TaMo (Cmmm), (010) surface, 7.0 Å film / DFT (LDA) (remark: doubtful: it includes the strain energy of another functional's geometry) / surface energy 3.06 J/m²
SnO₂ (P3₂21, trigonal), (0001)-oriented surface, 10.4 Å thick film / DFT (LDA) / surface energy 0.94 J/m²
ordered In₀.₈Ga₀.₂P (R3m, rhombohedral), (112̄0)-oriented surface, 4.1 Å thick film / PET-OMat-S (machine-learned potential) / surface energy 0.46 J/m²
HfC (P6₃/mmc, hexagonal), (0001)-oriented surface, 9.3 Å thick film / PET-MAD-S 1.6 (machine-learned potential) / surface energy 1.79 J/m²; vs observed: HfC (phase not stated): mean surface energy 2.13 J/m² (1723 K, multiphase equilibrium)
rutile CrO₂ (P4₂/mnm, tetragonal), (100)-oriented surface, 4.4 Å thick film / PET-OMat-S (machine-learned potential) / surface energy 1.19 J/m²
half-Heusler TaCoSb, (110)-oriented surface, 6.3 Å thick film / DFT-PBE / surface energy 1.14 J/m²
TaSiC₂ (P6₃mc, hexagonal), (112̄0)-oriented surface, 6.4 Å thick film / MACE-MPA-0 (machine-learned potential) / surface energy 1.68 J/m²
PtNi₃ (C2/m, monoclinic), (100)-oriented surface, 12.7 Å thick film / DFT-r2SCAN (remark: doubtful: it includes the strain energy of another functional's geometry) / surface energy 1.90 J/m²
ordered BiSbSe₁.₅Te₁.₅ (Cm, monoclinic), (010)-oriented surface, 4.2 Å thick film / PBE+D3 (remark: doubtful: it includes the strain energy of another functional's geometry) / surface energy 0.31 J/m²
TiMo (C2/m, monoclinic), (110)-oriented surface, 9.8 Å thick film / PET-OMat-S (machine-learned potential) / surface energy 2.26 J/m²
NiSi (Pmmn), (010) surface, 6.5 Å film / DFT-PBEsol / surface energy 1.93 J/m²
Co₄Cu (Immm, orthorhombic), (001)-oriented surface, 18.2 Å thick film / DFT (LDA) / surface energy 3.20 J/m²
AuPt (P4/mmm, tetragonal), (110)-oriented surface, 7.9 Å thick film / AM05 (remark: doubtful: it includes the strain energy of another functional's geometry) / surface energy 1.59 J/m²
LiBaBi (P-62m), (10-10) surface, 14.5 Å film / PET-OMat-S+D3(BJ) (machine-learned potential) / surface energy 0.65 J/m²
ThCr2Si2-type BaRu₂As₂ (I4/mmm, tetragonal), (101)-oriented surface, 11.8 Å thick film / PET-MAD-S 1.6 (machine-learned potential) / surface energy 1.36 J/m²
Cu3Au-type HfRh₃, (111)-oriented surface, 6.7 Å thick film / DFT-r2SCAN / surface energy 2.36 J/m²
InAuSb₂ (P3m1, trigonal), (112̄0)-oriented surface, 6.4 Å thick film / DFT-PBE (remark: doubtful: it includes the strain energy of another functional's geometry) / surface energy 0.17 J/m²
RuSbS (P21/c), (001) surface, 11.5 Å film / DFT-PBEsol / surface energy 1.29 J/m²
AuTl₂ (I4/mcm, tetragonal), (101)-oriented surface, 11.1 Å thick film / DFT-PBE (remark: doubtful: it includes the strain energy of another functional's geometry) / surface energy 0.36 J/m²
In₃Al₃P₃Sb₂As (P31m, trigonal), (101̄0)-oriented surface, 18.9 Å thick film / RPBE+D3 (remark: doubtful: it includes the strain energy of another functional's geometry) / surface energy 0.31 J/m²
ZrNbN₂ (P6̄m2, hexagonal), (112̄0)-oriented surface, 4.6 Å thick film / PET-OMat-S (machine-learned potential) / surface energy 2.09 J/m²
Au (Im3̄m, cubic), (111)-oriented surface, 12.4 Å thick film / PET-OMAD-S (machine-learned potential) / surface energy 1.20 J/m²; vs observed: Au (Fm-3m): mean surface energy 1.39 J/m² (polycrystal)
theta-Al2O3 (C2/m), (100) surface, 11.6 Å film / PET-OMat-S (machine-learned potential) / surface energy 0.62 J/m²; vs observed: Al2O3 (phase not stated): mean surface energy 0.905 J/m² (polycrystal)
ZrMoP (P6̄2m, hexagonal), (101̄0)-oriented surface, 11.9 Å thick film / DFT-PBE (remark: doubtful: it includes the strain energy of another functional's geometry) / surface energy 2.31 J/m²